DFT results

Crystal, Case, Method, Remark, Harmonic wavenumber [cm-1], Harmonic wavenumber with D in place of H [cm-1]
hydroxylated (101) face of α-cristobalite SiO2 with 4.9 OH nm⁻² present as single silanols, "band of the Si-O stretch of O bonded to Hf and Si (mixed with the Hf-O stretch of O bonded to Hf and Si; one mode per cell) at the reacting site before the step O-HfI3* + H → O-HfI2* + HI (earlier: HfI4 binds at O-H and loses I as HI), lateral cell size 1.6 nm²", r2SCAN+rVV10, such values missed their lab check in r2SCAN+rVV10, 1018, 1020